Calculated properties

Task: estimate the PET-MAD-S 1.6 (machine-learned potential) result for Na3VS2Se2 (Cmm2).
Answer: bulk modulus B0 10 GPa

Task: estimate the DFT (r2SCAN) result for strontiofluorite (strontium difluoride).
Answer: calculated min. direct gap 7.672 eV

Q: What does DFT (r2SCAN) give for tetragonal Sc2S (scandium sulfide) (P4/nmm)?
A: The lowest optical-branch frequency at the BZ center (negative for an imaginary mode) is 115.8 cm^-1.

Q: What does HSE06+D3(BJ) give for cubic indium(II) sulfide (F-43m) (remark: doubtful: it includes the strain energy of another functional's geometry)?
A: The energy per atom referenced to the R-3m structure is 445.5 meV atom⁻¹.

Task: estimate the DFT (r2SCAN) result for RaSrBr4 (R-3m).
Answer: formation energy from the elements -2.57 eV atom⁻¹

Task: estimate the PET-OMAD-S (machine-learned potential) result for HfNH (F-43m).
Answer: lowest optical-branch frequency at the BZ center (negative for an imaginary mode) 430.0 cm^-1

Q: What does HSE12 give for tetragonal intermetallic Ti3AuAl2 (P4/mmm)?
A: The lowest optical-branch frequency at the BZ center (negative for an imaginary mode) is 89.91 cm^-1.

Task: estimate the DFT (r2SCAN) result for Cd2ThS4 (Cmmm) (on the lattice of Ca2ThS4) (remark: without LO-TO splitting).
Answer: highest optical phonon frequency at Γ 279 cm^-1

Task: estimate the DFT (LDA) result for orthorhombic ScAl2N3 (scandium aluminum nitride) (Imm2).
Answer: calculated min. direct gap 2.414 eV

Task: estimate the DFT (PBEsol) result for monoclinic NaLiCdI4 (sodium lithium cadmium iodide) (P2/m).
Answer: transverse elastic wave velocity in the polycrystal 1.371 km s⁻¹ and Debye temperature (elastic) 141.6 K

Task: estimate the DFT (PBEsol) result for VWRh6 (P4/mmm) (remark: without LO-TO splitting).
Answer: highest optical phonon frequency at Γ 268 cm^-1

Q: What does DFT (r2SCAN) give for Ge2AsPSe2 (P-1)?
A: The harmonic mean of the directional hole effective masses is 0.530 m0.

Q: What does hybrid DFT (HSE06) give for orthorhombic Hf2NbAlC4 (hafnium niobium aluminum carbide) (Pmmm)?
A: The calculated electronic band gap is 0.00 eV.

Q: What does DFT (PBEsol) give for tetragonal Mg2Cd3Te5 (magnesium cadmium telluride) (I-4m2) (+0.8% uniaxial strain along [100]) (remark: doubtful)?
A: The static dielectric constant is 10.0.

Task: estimate the DFT (LDA) result for Cs2PbS2O8 (R-3m) (remark: doubtful: it includes the strain energy of another functional's geometry).
Answer: formation energy from the elements -1.99 eV atom⁻¹

Task: estimate the vdW-DF3-opt2 result for tetragonal Ca2Li2SeTeF2 (P4mm).
Answer: electron effective mass 0.39 m0

Task: estimate the DFT (PBEsol) result for tetragonal intermetallic TiNiGa (I4mm) (remark: without LO-TO splitting).
Answer: highest optical phonon frequency at Γ 263 cm^-1

Q: What does hybrid DFT (HSE06) give for monoclinic MgCd2Te3 (magnesium cadmium telluride) (Pm)?
A: The mean atomic volume is 34.8 Å³/atom.

Task: estimate the WC result for monoclinic Lu2ScS4 (lutetium scandium sulfide) (Cm) (remark: doubtful: it includes the strain energy of another functional's geometry).
Answer: energy relative to the composition-weighted average of Sc3S4 and Lu3S4 in their C2/m forms 2.306 meV atom⁻¹

Task: estimate the DFT (PBEsol) result for tetragonal Al5P2As3 (I-4m2) (-1% biaxial strain in the (110) plane) (remark: without LO-TO splitting).
Answer: highest optical phonon frequency at Γ 443 cm^-1

Q: What does MS-PBEl give for tetragonal KNaZrCl6 (potassium sodium zirconium chloride) (I-4) (remark: doubtful: it relaxed to a cell whose proportions differ from the given one's by over 8%)?
A: The mean atomic volume is 32.0 Å³/atom.

Task: estimate the DFT (PBEsol) result for monoclinic Al3GaS4Se2 (Cm).
Answer: Debye temperature (elastic) 290.2 K

Q: What does DFT (r2SCAN) give for rhombohedral Cr3N2 (chromium nitride) (R-3m) (remark: without LO-TO splitting)?
A: The highest optical phonon frequency at Γ is 631 cm^-1.

Q: What does sX-LDA give for trigonal Sn3S2Se4 (P3m1)?
A: The calculated min. direct gap is 1.418 eV.

Task: estimate the DFT (PBEsol) result for Zn2CdC3N6 (C2/m).
Answer: static dielectric constant 16.1

Task: estimate the DFT (PBEsol) result for Ti3Cu4Si2 (P-62m).
Answer: lowest optical-branch frequency at the BZ center (negative for an imaginary mode) 135.0 cm^-1

Q: What does PET-OMat-S (machine-learned potential) give for hexagonal intermetallic YZrNi4Al2 (P-6m2)?
A: The lowest optical-branch frequency at the BZ center (negative for an imaginary mode) is 108.3 cm^-1.

Q: What does MACE-MPA-0 (machine-learned potential) give for LaYCu2O2Te2 (P4mm)?
A: The lowest optical-branch frequency at the BZ center (negative for an imaginary mode) is 50.31 cm^-1.

Task: estimate the PET-OMat-S (machine-learned potential) result for Ga2GeS (R-3m).
Answer: mean atomic volume 19.1 Å³/atom

Task: estimate the HSE06+D3(BJ) result for Bi3SbTe4Br4 (Cm).
Answer: mean atomic volume 33.3 Å³/atom

Task: estimate the hybrid DFT (HSE06) result for Hg4SSeTe2 (Amm2).
Answer: mean atomic volume 31.5 Å³/atom

Q: What does DFT (r2SCAN) give for orthorhombic Pt2Ge3SeTe4 (Imm2)?
A: The near-Fermi-level density of states (DOS, window half-width ≈ 0.2 eV) is 0.396 states/eV per atom.